Simulation summary

## rhombohedral Tl₂O (thallium oxide) (R-3m), freestanding sheet, 2 layers
DFT (LDA) results
ionization energy: 5.04 eV